{"formula": "potassium fluoride (KF)", "sg": "Fm-3m", "case": "biaxial ε_∥ = -1.6%, (111) plane", "xc": "PBEsol+D3(BJ)", "computed band-gap energy [eV]": 6.46, "experimental value": "unstrained KF (NaCl structure, Fm-3m): band gap = 11.0 eV (approximate value)"}
{"formula": "Mg4CuAg2", "sg": "R-3m", "xc": "r²SCAN+SOC", "computed band-gap energy [eV]": 0.00}